Calculated properties

| Formula | Symmetry | Method | ħω_p [eV] | r.m.s. Fermi speed [×10⁵ m/s] | Product of resistivity and mean free path [×10⁻¹⁶ Ω m²] | Minimum plasma energy ħω_p [eV] | Largest principal plasma frequency [eV] | Product of bulk resistivity and mean free path (ρ_0λ) along the optimal axis [×10⁻¹⁶ Ω m²] |
|---|---|---|---|---|---|---|---|---|
| SrCa3Ga2 | Pmc21 | r2SCAN | 1.67 | 2.11 | 41.6 | 1.12 | 2.03 | 28.6 |
| SrIrPtAl5 | Imm2 | r2SCAN | 4.73 | 6.44 | 15.0 | 3.84 | 5.57 | 11.2 |
| La6YRh4 | P1 | r2SCAN | 1.74 | 1.99 | 34.6 | 1.58 | 1.92 | 29.5 |
| Y2Zn3In3 | Pmmm | r2SCAN | 5.19 | 7.28 | 14.1 | 4.73 | 5.53 | 12.6 |